First-principles data

CuAl₃ (space group R-3m, rhombohedral), Hg at the Al position (Hg_{Al}) (site 1 of 4), 1 in 24 by r2SCAN+SOC → density of states N(E) averaged over approximately E_F ± 0.4 eV 0.346 states/eV per atom
HfPd₆Ag (space group P4/mmm, tetragonal), Au at the Pd position (Au_{Pd}) (next to 4 Ag and 8 Pd), 1 in 24 by OFR2 → density of states N(E) averaged over approximately E_F ± 0.4 eV 0.744 states/eV per atom
fcc Fe (space group Fm-3m), Co substituting for Fe, 6.25% Co by OFR2 → density of states N(E) averaged over approximately E_F ± 0.4 eV 1.098 states/eV per atom, spin polarisation near the Fermi level -59.11 %, total magnetic moment per cell 40.89 μB, largest single-site spin moment (m_max) 2.627 μB
Pd₆Ge₂S (space group P31m, trigonal) by r2SCAN+SOC → density of states N(E) averaged over approximately E_F ± 0.4 eV 0.385 states/eV per atom
La₂Cu₃Si (space group P6₃/mmc, hexagonal), neutral Si vacancy (V_{Si}), 36-atom cell by SOGGA → density of states N(E) averaged over approximately E_F ± 0.4 eV 0.504 states/eV per atom
Co₇Ge₃Si (space group P3m1, trigonal), Sb at the Ge position (Sb_{Ge}) (8-fold site), 16.7% Sb by PBEsol → density of states N(E) averaged over approximately E_F ± 0.4 eV 1.161 states/eV per atom, largest single-site spin moment (m_max) 0.995 μB
Sc₂Ni₅Cu₅ (space group Pmmm, orthorhombic), Hf at the Sc position (Hf_{Sc}) (next to 10 Cu and 8 Ni), 1 in 4 by PBEsol → density of states N(E) averaged over approximately E_F ± 0.4 eV 0.730 states/eV per atom
NbMo₃S₇Se (space group Pm, monoclinic), Bi at the Mo position (Bi_{Mo}) (next to 6 S), 1 in 6 by optB86b-vdW → density of states N(E) averaged over approximately E_F ± 0.4 eV 0.221 states/eV per atom